According to r2SCAN+rVV10, the reaction Si2H6(g) → SiH3* + SiH3* (dissociative adsorption; SiH3 goes to the Sb atom and SiH3 to the Al atom) at two bonded surface atoms (bare Al and bare Sb) on clean (110) surface of AlSb (cell cross-section 1.61 nm² parallel to the surface) has a Bader charge of reacting Sb (TS) of -1.48 e and a Bader charge of reacting Al (TS) of 1.89 e.